DFT results

According to r2SCAN+rVV10, Pd_5 on single-layer MoSe₂ (energetically preferred flat adsorption geometry) has a shortest Pd-Pd distance in the cluster of 2.74 Å, a minimum distance to surface Se atoms of 2.38 Å, a Q_Bader of the cluster of 0.09 e, a Hirshfeld-partitioned net spin moment on the supported cluster of 0.0 μB and an E_adh, frozen free-cluster reference (positive = bound) of 6.16 eV.
At the r2SCAN+rVV10 level, a supported Pd_4 cluster on bare ZrN(100) (most stable three-dimensional or standing geometry) (remark: the program warned about an electronic state) shows a shortest Pd-Pd distance in the cluster of 2.58 Å, a minimum distance to surface N atoms of 2.04 Å, a Q_Bader of the cluster of -1.43 e, a Hirshfeld-partitioned net spin moment on the supported cluster of 0.0 μB and an E_adh, frozen free-cluster reference (positive = bound) of 8.77 eV.
According to r2SCAN+rVV10, Pd_4 supported on CH₃-passivated Si(111), every top-layer Si atom capped by a single CH₃ (energetically preferred flat adsorption geometry) (remark: an atom lies within the surface; the lowest form lies wholly beneath the top layer; the flat form isn't level) has a shortest Pd-Pd distance in the cluster of 2.85 Å, a minimum distance to surface Si atoms of 2.36 Å and an E_adh, frozen free-cluster reference (positive = bound) of 10.83 eV.
At the r2SCAN+rVV10 level, a cluster of 2 Pd atoms on adsorbate-free Ge(100) in the p(2×2) buckled-dimer reconstruction (lowest energy found, reactions with the surface allowed) (remark: an atom lies within the surface; the lowest form lies wholly beneath the top layer; it reacts with the surface, and a lower structure may well be missing) shows a shortest Pd-Pd distance in the cluster of 2.83 Å, a minimum distance to surface Ge atoms of 2.45 Å, a Q_Bader of the cluster of -0.72 e, a Hirshfeld-partitioned net spin moment on the supported cluster of 0.0 μB and an E_adh, frozen free-cluster reference (positive = bound) of 7.52 eV.